Calculated properties

With optPBE-vdW, we obtain for the Na_Sr defect in BaSrBiAt in No. 160 (1 in every 7 substituted) (remark: doubtful: the moment doesn't fit the electron count, so bands are partly filled on this k-mesh) a net spin moment of the cell of 0.503 μB and a largest spin moment on one atom of 0.052 μB.

With DFT-r2SCAN, we obtain for FeCoNi6 in No. 225 a density of states within about 0.4 eV of the Fermi level of 0.820 states/eV per atom, a spin polarisation near the Fermi level of -67.59 %, a shear modulus (Hill average) of 108.1 GPa, a Young's modulus (Hill average) of 277.8 GPa, an elastic constant C11 of 305.4 GPa and an elastic constant C12 of 170.3 GPa.

With r2SCAN+SOC, we obtain for a neutral Hf vacancy in HfTiCu2Ge4 in P4mm (32-atom cell, from the pure elements) (remark: doubtful: it includes the strain energy of another functional's geometry) a formation energy of 3.56 eV.

With PET-OMAD-S (machine-learned potential), we obtain for the I_Te defect (3-fold site) in SnSb2Te4 in No. 166 (1 in every 16 substituted) (remark: doubtful: it includes the strain energy of another functional's geometry) a substitution energy of -0.11 eV.

Calculations on the (100) surface of LaCu2GaSn in P4/nmm (10.9 Å film) with HISS (remark: doubtful: it includes the strain energy of another functional's geometry) yield a surface energy of 1.29 J/m².

With DFT-r2SCAN, we obtain for a neutral Pt vacancy in RuPtAgAl in F-43m (32-atom cell) a density of states within about 0.4 eV of the Fermi level of 0.804 states/eV per atom.

Calculations on the Pd_Fe defect in L12 Ni3Fe in No. 221 (1 in every 8 substituted) with DFT-HSE06 yield a density of states within about 0.4 eV of the Fermi level of 0.262 states/eV per atom, a spin polarisation near the Fermi level of -18.41 %, a net spin moment of the cell of 42.93 μB and a largest spin moment on one atom of 3.492 μB.

Calculations on a GdAuSn(10-10) slab in No. 186 (slab thickness = 4.0 Å) with DFT-HSE06 yield a magnetic moment of 2.53 μB per atom.